According to DFT-r2SCAN, TaTe3 (Cmcm) has an rms Fermi velocity √⟨v_F²⟩ of 0.49 ×10⁶ m/s, an electron–phonon coupling-weighted log-average phonon energy ħω_log of 10 meV, an Allen–Dynes root-mean-square phonon frequency ω_2 of 13 meV, a λ⟨ω²⟩ of 82 meV², a λ-weighted median phonon energy of 11 meV and a highest phonon energy ħω_max of 23 meV.